C15H15Cl5Cu5N3S3 (Cm, monoclinic)
functional: r2SCAN+rVV10
b-axis electron effective mass: 1.9 m0
electron effective mass in a direction tilted 7 degrees from the a axis: 3.4 m0
conduction-band effective mass at 7° from the normal to the (001) plane: 18 m0

La2CoGaSb (P4/mmm)
functional: r2SCAN+rVV10
Re(ε) at 633 nm: 5.3
imaginary part of the dielectric function at 633 nm: 18

Y2ScRuGa3Ge2 (Amm2, orthorhombic)
functional: r2SCAN meta-GGA
heat of formation: -0.80 eV per atom

Ta4ZnSiC2 (P-6m2, hexagonal)
functional: r2SCAN meta-GGA
worst-axis ρ_0λ: 27.1 ×10⁻¹⁶ Ω m²